Crystal  Case  Method  Remark  Charge state stable for all Fermi levels in the Ge band gap [e]
vacant O site near the junction of HfO2 with the (001) surface of Ge  4.6 Å into the amorphous HfO2 from interface 1, the upper (001) face of Ge against HfO2, at a site bonded to 3 Hf  DFT-HSE06  one site in one model; shallow levels aren't counted; includes a wider rearrangement of the stack; a lower structure may be missing  2
an O vacancy with added N near the interface of GeO2 on Ge(001)  0.4 Å into the amorphous GeO2 from interface 1  TASK  one site in one model; shallow levels aren't counted  -1
O_i close to the Ge(001)–Al2O3 boundary  6.7 Å into the Ge from interface 2, the lower (001) face of Ge against Al2O3, bonded to 2 Ge at charge 0  HISS  one site in one model; shallow levels aren't counted  0.00